Compound  System  Theory  Remark  Isotropic component of the ¹⁷⁷Hf hyperfine tensor [MHz]  ¹⁷⁷Hf anisotropic hyperfine parameter b (A∥ = a + 2b) [MHz]
ferroelectric orthorhombic hafnium dioxide  C–Zr defect pair (CO–ZrHf), charge +1, spin 1/2, on the O site with 4 Hf at a mean 2.18 Å, about C1 symmetry, nucleus: Hf with 6 O at 2.02 to 2.35 Å and 1 C at 2.52 Å, 2.52 Å from the atom with the most spin  DD-PBE0 on HSE06 geometries  the electron may be partly the host's own; the isotropic part lacks core polarization  27.9  6.92